DFT results

transition-state theory on r2SCAN+rVV10 gives one S atom on free-standing graphene with a V_6 pore whose 6 edge carbons are each capped by one F (remark: not checked against measurements; the atom probably desorbs more easily than it passes; rough, by a factor of ten or more; no tunnelling) a log10 of the rate of crossing the barrier through the sheet in s⁻¹ (from where it lands, 25 °C) of -21.9, a log10 of the prefactor for crossing the barrier through the sheet in s⁻¹ (from where it lands, 25 °C) of 12.7, a log10 of the rate of crossing the barrier through the sheet in s⁻¹ (from where it lands, 400 °C) of -2.6 and a log10 of the prefactor for crossing the barrier through the sheet in s⁻¹ (from where it lands, 400 °C) of 12.7.